DFT results

Q: What does PET-MAD-S 1.6 (machine-learned potential) give for neutral Rh on the Sn site in Rh3 Sn1 in P6₃/mmc (supercell size: 24 atoms, chemical potential limit: Sn-rich)?
A: The E_form is 1.91 eV.

Q: What does r2SCAN give for Na substituting for W in NiWO4 in P2/c (1 in 4) (remark: not the ground state)?
A: The computed highest occupied to lowest unoccupied eigenvalue gap is 0.149 eV.

Q: What does MS-PBEl give for a (010) film of BaRh2In5 (about 8 Å thick (on the ordered crystal's own axes), with Ga for the outermost In)?
A: The E_vac − E_F is 3.77 eV.

Task: estimate the PBEsol result for a neutral Al vacancy (next to 3 Cu and 3 Pt) in Al6 Cu1 Ni1 Pt2 in P3m1 (30-atom host supercell, chemical potentials taken from the elemental phases).
Answer: E_form 1.76 eV

Task: estimate the LDA result for La2ScInO6 in P21/c.
Answer: m_e* 0.57 m_e

Task: estimate the HSE06 result for a (010) film of MgOsO4 (about 13 Å thick ({110} on the underlying tetragonal axes), with S for the outermost O).
Answer: computed VBM–CBM gap 0.00 eV

Q: What does HSE06 give for a neutral Zn-on-Mg antisite (site 1 of 3) in Mg5ZnO6 in P4/mmm (48-atom cell)?
A: The computed largest gap near E_F is 4.618 eV and the computed highest occupied to lowest unoccupied eigenvalue gap is 4.618 eV.

Q: What does HSE06 give for a (001)-oriented LiInSi₂O₆ clinopyroxene surface (slab thickness = 5.1 Å)?
A: The electron affinity is 4.07 eV.

Q: What does HSE03 give for a two-dimensional crystal of Cr1 S8 Sb3 in R3̄m (1L nanosheet)?
A: The computed VBM–CBM gap is 0.00 eV.

Task: estimate the PBEsol result for Ge2 O5 Sr1 in C2/c.
Answer: computed largest gap near E_F 2.491 eV and computed highest occupied to lowest unoccupied eigenvalue gap 2.491 eV

Task: estimate the PBEsol result for neutral Ni on the Ta site in Ni1 Si1 Ta1 in Pnma (24-atom host supercell, chemical potentials taken from the elemental phases).
Answer: E_form 1.42 eV

Q: What does rMS-RPBEl give for a (110)-oriented Mn1 Ti1 W2 surface in F4̄3m (slab thickness = 6.5 Å) (remark: doubtful: it includes the strain energy of another functional's geometry)?
A: The E_surf is 2.89 J m-2.